Calculated properties

Crystal; Space group; System; Method; Remark; Result
Al2 Co2 Sc1; I4/mmm, No. 139; -; revTPSS; doubtful: it includes the strain energy of another functional's geometry; formation energy from the elements -0.2 eV per atom
Ag5 Pd5 Sn2; Pmmm, No. 47; m/n superlattice, m = 1, n = 1; LDA; -; average volume per atom 16 Å3/atom